Computed values

rigid-ion Morse (force field) gives tristrontium aluminate in I4/mmm, tetragonal ((100)-plane biaxial strain: +2.4%) a volume of 13.2 Å^3/atom.